Computed values

Crystal; Symmetry; Case; Theory; Remark; Result
orthorhombic Mn2CoSn3; #65; hydrogen at an interstitial site; DFT-r2SCAN; -; "binding energy of one added H atom 0.07 eV; volume that one added H atom takes up 0.3 Å³; change of the cell's net moment with one H atom added -0.02 μB; net moment lost on adding one H atom 0.02 μB"
CrB; Pnma; interstitial H; DFT-r2SCAN; in a cell of 32 atoms; "binding energy of one added H atom -0.92 eV; volume that one added H atom takes up 2.8 Å³"
rhombohedral Ga2Ti5N3; #166; hydrogen at an interstitial site; DFT-r2SCAN; -; "binding energy of one added H atom -0.27 eV; volume that one added H atom takes up 0.5 Å³; change of the cell's net moment with one H atom added 0.00 μB"
hexagonal La2RuAl3; #194; hydrogen at an interstitial site; DFT-r2SCAN; -; "binding energy of one added H atom 0.13 eV; volume that one added H atom takes up 5.0 Å³; change of the cell's net moment with one H atom added 0.00 μB"
tetragonal ZnAl2SnP4; #82; hydrogen at an interstitial site; r2SCAN+rVV10; may include the filling of a band; binding energy of one added H atom -1.66 eV
Lu6Zr26C31; Pm-3m; interstitial H; DFT-r2SCAN; -; "binding energy of one added H atom 1.50 eV; volume that one added H atom takes up -0.9 Å³; change of the cell's net moment with one H atom added -0.87 μB"
orthorhombic W4BeB4; #63; hydrogen at an interstitial site; DFT-r2SCAN; -; "binding energy of one added H atom -1.73 eV; volume that one added H atom takes up 2.7 Å³"
monoclinic Mg2ReN3; #12; hydrogen at an interstitial site; DFT-r2SCAN; -; "binding energy of one added H atom -0.54 eV; volume that one added H atom takes up 3.5 Å³; change of the cell's net moment with one H atom added 1.08 μB"
B20 PtAl; #198; hydrogen at an interstitial site; DFT-r2SCAN; -; "binding energy of one added H atom -1.21 eV; volume that one added H atom takes up 4.2 Å³; change of the cell's net moment with one H atom added 0.00 μB"
orthorhombic YScMg14; #38; hydrogen at an interstitial site; DFT-r2SCAN; -; "binding energy of one added H atom 0.48 eV; volume that one added H atom takes up 1.6 Å³; change of the cell's net moment with one H atom added 0.00 μB"
monoclinic Na3LuBi2Te6; #12; hydrogen at an interstitial site; r2SCAN+rVV10; -; "binding energy of one added H atom -1.60 eV; volume that one added H atom takes up 11.9 Å³; change of the cell's net moment with one H atom added 1 μB"
tetragonal Sc10RuRhPd6CuHg; #129; hydrogen at an interstitial site; DFT-r2SCAN; -; "binding energy of one added H atom 1.21 eV; volume that one added H atom takes up 1.6 Å³; change of the cell's net moment with one H atom added -1.83 μB"
K8Zr18N27; P-3m1; interstitial H; DFT-r2SCAN; -; "binding energy of one added H atom 1.62 eV; volume that one added H atom takes up 0.1 Å³; change of the cell's net moment with one H atom added 0.00 μB"
rhombohedral Pb6YTe7; #148; hydrogen at an interstitial site; r2SCAN+rVV10; in a cell of 14 atoms; "binding energy of one added H atom -0.17 eV; volume that one added H atom takes up 5.1 Å³"
cubic Na3Pd4Ge4; #217; hydrogen at an interstitial site; DFT-r2SCAN; in a cell of 11 atoms; "binding energy of one added H atom -0.56 eV; volume that one added H atom takes up 2.3 Å³"
CsMo3Te3; P63/m; interstitial H; r2SCAN+rVV10; may include the filling of a band; binding energy of one added H atom -0.41 eV
rhombohedral La4Os12Ir3As49; #146; hydrogen at an interstitial site; DFT-r2SCAN; may include the filling of a band; binding energy of one added H atom -1.15 eV
CaLa2Pd2; R-3; interstitial H; DFT-r2SCAN; -; "binding energy of one added H atom 0.87 eV; volume that one added H atom takes up -3.2 Å³; change of the cell's net moment with one H atom added 0.00 μB"
monoclinic CsTe4; #14; hydrogen at an interstitial site; r2SCAN+rVV10; -; "binding energy of one added H atom -0.84 eV; volume that one added H atom takes up 11.5 Å³; change of the cell's net moment with one H atom added 1 μB"
Y6Mg23; Fm-3m; interstitial H; BEEF-vdW; in a cell of 29 atoms; "binding energy of one added H atom 0.64 eV; volume that one added H atom takes up 1.0 Å³"
CeNdAl2O6; R32; interstitial H; r2SCAN+U; may include the filling of a band; binding energy of one added H atom -3.44 eV
cubic LiIrAl2; #225; hydrogen at an interstitial site; DFT-r2SCAN; -; "binding energy of one added H atom -0.63 eV; volume that one added H atom takes up 4.3 Å³; change of the cell's net moment with one H atom added 0.00 μB"
Ti7TaC8; Fm-3m; interstitial H; DFT-r2SCAN; in a cell of 16 atoms; "binding energy of one added H atom -1.13 eV; volume that one added H atom takes up 2.6 Å³"
CaLa3Ni4; P3m1; interstitial H; DFT-r2SCAN; -; "binding energy of one added H atom 0.91 eV; volume that one added H atom takes up -0.4 Å³; change of the cell's net moment with one H atom added -0.21 μB"